With PBE0@PBE, we obtain for a 2D sheet of ordered Hf₀.₅Zr₀.₅S₂ (ε_biax = +1.5% in plane) a conduction band minimum below the vacuum level of 4.34 eV.